First-principles data

Within r2SCAN, MgSbAsO6 (P-31c) (temperature: 600 K) is found to have a lattice thermal conductivity (a) of 6.7 W/(m K), a lattice thermal conductivity (b) of 6.7 W/(m K) and a lattice thermal conductivity (c) of 2.9 W/(m K).
half-Heusler TiNiSn (F-43m) was studied in r2SCAN (remark: signs depend on the cell's orientation), where its Pockels coefficient (r41) equals -0.53 pm/V.